## sinoite (Si2N2O), substitutional P on the Si site, charge -1, atom: P with 1 O at 1.61 Å and 2 N at 1.76 to 1.78 Å, part of the defect
PBEsol ΔSCF on r2SCAN geometries results
remark: such values missed their lab check, which had only other elements
P 2p core-level shift with respect to P_Si in the +1 charge state: -3.66 eV

## cubic GaP, substitutional O on the P site, charge +1, atom: P with 4 Ga at 2.30 to 2.39 Å, 4.2 Å from the defect
PBEsol ΔSCF on r2SCAN geometries results
remark: such values missed their lab check, which had only other elements
P 2p core-level binding energy shift from the defect-free crystal: 0.42 eV